Calculated properties

crystal	space group	theory	remark	E_form [eV per atom]
Ti4AsSb2Bi	P2/m	GGA-PBEsol	-	-0.43
InB3N2As2	Pmm2	TM	doubtful: it includes the strain energy of another functional's geometry	0.39
C13H10N4O5	C2, monoclinic	rVV10	-	-0.21
Al3 Ir2 Ta1	P4/mmm, tetragonal	r²SCAN	-	-0.81